r²SCAN+U gives FeCr2O4 in I41/amd a shear modulus of 72 GPa and a modulus of elasticity in tension of 191 GPa. In experiments on FeCr2O4 (chromite, spinel, Fd-3m), the shear modulus is 104.9 GPa (single crystal, 298 K).
r²SCAN predicts that LaSc2O4 in Cmcm has an average volume per atom of 13 Å^3/atom.